B1 LiCl, ε_biax = +3% in the (110) plane / PBE+D4 / me* 0.46 m0
CdCl2-type CoCl2, under uniaxial strain of +1.6% in the [11-20] direction, other dimensions fixed / rVV10 / nearest-neighbor distance averaged over all atoms 2.451 Å / d_min(Cl–first shell) 2.451 Å / longest Cl bond length in the first coordination shell 2.468 Å
AuIn2Sn2Sb (R3m), ε_biax = -1.2% in the (0001) plane / r2SCAN / strain perpendicular to the (0001) plane 0.854 %
ScNbO4 (P2_1/c) / vdW-DF (remark: doubtful: it includes the strain energy of another functional's geometry) / ΔHf -3.2 eV/atom
Ag2CuAl (P3m1), +0.8% [11-20] uniaxial strain / EAM (force field) / mean atomic volume 16 Å³/atom
CSi6 (R3m) / PBE / electronic density of states near the Fermi level (within about 0.4 eV) 0.080 states/eV per atom
CoNi2Cu2 (R3m), +1.5% biaxial strain in the (0001) plane / r2SCAN / mean atomic volume 11 Å³/atom
HfGe2SiO8 (C2) / PBE / average of the 4 shortest interatomic distances from the Hf site 1.946 Å
V5NbC3N3 (P3m1) / MACE-MPA-0 (machine-learned potential) / G_VRH 103.8 GPa / Young's modulus (Voigt–Reuss–Hill average) 279.7 GPa / single-crystal elastic constant C11 442.8 GPa / single-crystal elastic constant C12 229.3 GPa / single-crystal elastic constant C13 228.9 GPa / single-crystal elastic constant C33 486.9 GPa
Mn2GaSi (Pmn2_1), AFM stacking of FM (100) layers / PBEsol (remark: doubtful: it includes the strain energy of another functional's geometry) / energy relative to the FM-initialized state 58.37 meV per Mn atom
Ti4CoAlN2 (P-6m2), under uniaxial strain of +3% in the [0001] direction, other dimensions fixed / WC / electronic density of states near the Fermi level (within about 0.2 eV) 0.782 states/eV per atom / strain-induced change in total energy 11.20 meV per atom / uniaxial normal stress (compression negative) 9.281 GPa
CsKHfF6 (P3m1), +2.4% equibiaxial strain in (0001), other strain components zero / PBEsol / nearest-neighbor distance averaged over all atoms 2.200 Å / d_min(Cs–first shell) 3.065 Å / longest Cs bond length in the first coordination shell 3.199 Å